{"compound": "rutile SnO2", "space_group": "P42/mnm", "system": "In on Sn's site, charge +1, spin 1, about C2v symmetry, nucleus: Sn with 6 O at 2.04 to 2.07 Å, 4.76 Å from the atom with the most spin, mean of 2 alike", "method": "DD-PBE0 on HSE06 geometries", "remark": "the isotropic part lacks core polarization", "isotropic component of the tin-119 hyperfine tensor [MHz]": 5.32, "A_dip(¹¹⁹Sn) (A∥ = A_iso + 2A_dip) [MHz]": 0.13}